| crystal | symmetry | system | functional | remark | result |
|---|---|---|---|---|---|
| 2H-WSe₂ | - | oxygen–nitrogen complex (O_Se–N_Se), 2H polytype, at the measured lattice, charge -1, atom: W with 1 N at 2.02 Å, 1 O at 2.09 Å and 4 Se at 2.54 to 2.55 Å, 2.0 Å from the defect | PBEsol ΔSCF on r2SCAN geometries | such values missed their lab check, which had only other elements | W 4f core-level shift relative to the perfect crystal -0.09 eV |
| 2H-WS2 | P63/mmc | vacancy of S, 2H polytype, at the measured lattice, charge 0, atom: W with 5 S at 2.37 to 2.40 Å, 2.4 Å from the defect | r2SCAN ΔSCF | such values missed their lab check, which had only other elements | W 4f core-level shift relative to the perfect crystal -0.09 eV; W 4f BE shift due to initial-state effects, relative to the perfect lattice -0.02 eV; final-state contribution to the W 4f core-level shift relative to the perfect crystal -0.07 eV |
| HfZrO₄ | Pc, monoclinic | tungsten–nitrogen complex (W_Hf–N_O), polar orthorhombic phase, Hf and Zr in alternate (001) planes, charge +1, on the O site with 2 Hf at 2.04 to 2.13 Å and 1 Zr at 2.17 Å, atom: W with 1 N at 1.76 Å and 6 O at 1.99 to 2.36 Å, part of the defect | PBEsol ΔSCF on r2SCAN geometries | such values missed their lab check, which had only other elements | W 4f binding energy minus that of tungsten substituting for hafnium in charge state +2 -1.17 eV |